First-principles data

At the HSE06 level, the aluminum–cadmium complex (Al(Ga)–Cd(Ga)) in α-gallium(III) nitride (charge 0, spin 1/2, about Cs symmetry, nucleus: N with 3 Ga at 1.94 to 1.95 Å and 1 Cd at 2.26 Å, with the most spin) shows a Np↑ − Np↓ in the atom's PAW sphere of 0.388 electrons.
At the HSE06 level, a copper dopant on an yttrium site in cubic yttria [#206] (charge +1, spin 1/2, on the Y site with 6 O at a mean 2.28 Å, about C1 symmetry, nucleus: O with 1 Cu at 1.91 Å and 3 Y at 2.35 to 2.74 Å, 3.05 Å from the atom with the most spin) shows a Np↑ − Np↓ in the atom's PAW sphere of 0.027 electrons.
At the HSE06 level, the aluminum–titanium complex (Al(Si)–Ti(Hf)) in hafnon (hafnium orthosilicate) (charge +2, spin 3/2, about C1 symmetry, nucleus: O with 1 Al at 1.81 Å and 2 Hf at 2.20 to 2.37 Å, with the most spin) shows a Np↑ − Np↓ in the atom's PAW sphere of 0.676 electrons.
According to HSE06, an oxygen divacancy (V(O)–V(O)) in zircon (ZrSiO4) (charge +1, spin 1/2, about C2v symmetry, nucleus: O with 1 Si at 1.63 Å and 2 Zr at 2.05 to 2.29 Å, 5.52 Å from the atom with the most spin, mean of 2 alike) has a Np↑ − Np↓ in the atom's PAW sphere of 0.002 electrons.
At the HSE06 level, S on N's site next to a vacancy of Al in wurtzite AlN [P63mc] (charge 0, spin 1, about Cs symmetry, nucleus: N with 3 Al at 1.88 to 1.89 Å, with the most spin, mean of 2 alike) shows a Np↑ − Np↓ in the atom's PAW sphere of 0.519 electrons.
According to HSE06, a platinum dopant on a zinc site in zincite (zinc(II) oxide) (charge -1, spin 1/2, about Cs symmetry, nucleus: O with 3 Zn at 1.90 to 2.01 Å and 1 Pt at 2.04 Å, 2.04 Å from the atom with the most spin, mean of 2 alike) has a Np↑ − Np↓ in the atom's PAW sphere of 0.021 electrons.
At the HSE06 level, Sc on Hf's site next to Y on Hf's site in monoclinic HfO2 [P21/c] (charge -1, spin 1/2, about C1 symmetry, nucleus: O with 2 Hf at 2.03 to 2.12 Å and 1 Sc at 2.06 Å, 2.8 Å from the atom with the most spin) (remark: this charge is never the stable one) shows a Np↑ − Np↓ in the atom's PAW sphere of 0.039 electrons.
At the HSE06 level, the aluminum–boron complex (Al(Si)–B(Si)) in sinoite (disilicon dinitride oxide) (charge -1, spin 1/2, about C1 symmetry, nucleus: N with 3 Si at 1.72 to 1.74 Å, 2.85 Å from the atom with the most spin) shows a Np↑ − Np↓ in the atom's PAW sphere of 0.019 electrons.
At the HSE06 level, a cobalt dopant on a hafnium site in HfZrO4 (HZO) [#7] (polar orthorhombic phase, Hf and Zr in alternate (001) planes, charge -1, spin 2, about C1 symmetry, nucleus: O with 2 Zr at 2.09 to 2.22 Å, 1 Co at 2.22 Å and 1 Hf at 2.23 Å, 2.22 Å from the atom with the most spin) shows a Np↑ − Np↓ in the atom's PAW sphere of 0.064 electrons.
According to HSE06, the zinc–copper complex (Zn(Al)–Cu(i)) in α-aluminum oxide [#167] (charge +1, spin 1/2, about C1 symmetry, nucleus: O with 4 Al at 1.93 to 2.08 Å and 1 Cu at 1.96 Å, 1.96 Å from the atom with the most spin) has a Np↑ − Np↓ in the atom's PAW sphere of 0.065 electrons.
According to HSE06, B on Mg's site next to interstitial H in MgO [Fm-3m] (charge +1, spin 1/2, about Cs symmetry, nucleus: O with 1 H at 1.15 Å and 5 Mg at 2.12 to 2.14 Å, 2.62 Å from the atom with the most spin) (remark: this charge is never the stable one) has a Np↑ − Np↓ in the atom's PAW sphere of 0.127 electrons.
At the HSE06 level, the magnesium–vacancy complex (Mg(B)–V(B)) in cubic BN (boron nitride) [#216] (charge -1, spin 1/2, about C1 symmetry, nucleus: N with 3 B at 1.48 to 1.51 Å, 2.8 Å from the atom with the most spin) (remark: the ground state is unsure) shows a Np↑ − Np↓ in the atom's PAW sphere of 0.132 electrons.
At the HSE06 level, a potassium dopant on a gallium site in beta-gallium(III) oxide (charge +1, spin 3/2, on the Ga site with 4 O at a mean 1.84 Å, about C1 symmetry, nucleus: O with 2 Ga at 1.98 to 1.99 Å and 1 K at 2.22 Å, with the most spin) (remark: a lower, rearranged state exists) shows a Np↑ − Np↓ in the atom's PAW sphere of 0.706 electrons.
At the HSE06 level, the hafnium–oxygen complex (Hf(Zr)–O(i)) in monoclinic zirconium dioxide (charge +1, spin 1/2, about C1 symmetry, nucleus: O with 1 O at 1.37 Å, 2 Zr at 2.19 to 2.30 Å and 1 Hf at 2.36 Å, 1.37 Å from the atom with the most spin) (remark: this charge is never the stable one) shows a Np↑ − Np↓ in the atom's PAW sphere of 0.135 electrons.
According to HSE06, Ga on Ge's site in rutile GeO2 [P42/mnm] (charge 0, spin 1/2, about Cs symmetry, nucleus: O with 3 Ge at 1.89 to 1.90 Å, 2.64 Å from the atom with the most spin, mean of 2 alike) has a Np↑ − Np↓ in the atom's PAW sphere of 0.027 electrons.
At the HSE06 level, a molybdenum dopant on a titanium site in tetragonal STO (charge +1, spin 1/2, about C1 symmetry, nucleus: O with 1 Mo at 1.86 Å, 1 Ti at 2.14 Å and 2 Sr at 2.69 to 2.73 Å, 1.86 Å from the atom with the most spin) (remark: some of the distortion may be the host's own) shows a Np↑ − Np↓ in the atom's PAW sphere of -0.021 electrons.
According to HSE06, an yttrium dopant on a lanthanum site in hexagonal lanthana (charge +1, spin 1/2, about C1 symmetry, nucleus: O with 1 Y at 2.26 Å and 3 La at 2.38 to 2.49 Å, 3.01 Å from the atom with the most spin) has a Np↑ − Np↓ in the atom's PAW sphere of 0.029 electrons.
According to HSE06, the sulfur–vacancy complex (S(O)–V(O)) in α-quartz silicon dioxide [#154] (charge -1, spin 1/2, about C1 symmetry, nucleus: O with 2 Si at 1.60 to 1.62 Å, 3.17 Å from the atom with the most spin) (remark: a lower, rearranged state exists) has a Np↑ − Np↓ in the atom's PAW sphere of 0.006 electrons.
According to HSE06, an osmium dopant on a tin site in cassiterite (stannic oxide) (charge +3, spin 1/2, about D2h symmetry, nucleus: O with 1 Os at 1.89 Å and 2 Sn at 2.18 to 2.23 Å, 1.89 Å from the atom with the most spin, mean of 4 alike) has a Np↑ − Np↓ in the atom's PAW sphere of 0.030 electrons.